Computed values

| Crystal | Case | Method | Remark | Shortest Hf–O bond length [Å] | Longest Hf–O bond length [Å] | Hf(surface)-O(adsorbate) bond distance [Å] |
|---|---|---|---|---|---|---|
| hydroxylated m-HfO2(-111) slab with 2.3 singly coordinated and 2.3 bridge-bonded OH groups per nm² of surface | surface Hf atom (bonded to 6 O, and to O of the adsorbate; 1.8 Å below the adsorbate-free surface's top heavy atom; one of 2 alike) beside reacted MeSO3H (split into CH3O3S (on Hf) and H (on O)), coverage 0.76 per nm² | r²SCAN+rVV10 | other products may be lower | 2.06 | 2.28 | 2.22 |